compound, space group, case, functional, result
LaZn2P2, I4/mmm, on the lattice of LaCu2P2, HSE06, lowest optical phonon at the zone centre (negative if imaginary) 107.4 cm⁻¹
KBa2TaO5, Immm, -, PBEsol, lowest optical phonon at the zone centre (negative if imaginary) 22.33 cm⁻¹; mean electronic relative permittivity 4.165; long-wavelength refractive index (mean over directions) 2.041
AlAuSr2, "Amm2, No. 38", -, PBEsol, lowest optical phonon at the zone centre (negative if imaginary) 58.11 cm⁻¹; electron-phonon coupling constant λ 0.440; electrons' mean free path at 300 K 5.178 nm
InAlN2, R3m, -, SevenNet-0 (machine-learned potential), lowest optical phonon at the zone centre (negative if imaginary) 65.88 cm⁻¹
MgPdZnZr, "F-43m, No. 216", -, PET-OMat-S (machine-learned potential), lowest optical phonon at the zone centre (negative if imaginary) 100.9 cm⁻¹
IrRuSc2, "P4/mmm, No. 123", -, PBEsol, lowest optical phonon at the zone centre (negative if imaginary) 131.9 cm⁻¹; resistivity from phonons at 300 K (in the basal plane) 4.016 μΩ cm; resistivity from phonons at 300 K (along c) 3.596 μΩ cm; electron-phonon coupling constant λ 0.131; electrons' mean free path at 300 K 28.09 nm
CsGaGeSeS3, P1, -, r2SCAN, lowest optical phonon at the zone centre (negative if imaginary) 39.67 cm⁻¹; mean electronic relative permittivity 5.065; long-wavelength refractive index (mean over directions) 2.251
Co2N, "Pnnm, No. 58", +3.6% shear strain between [001] and [100], HSE06, lowest optical phonon at the zone centre (negative if imaginary) 150.8 cm⁻¹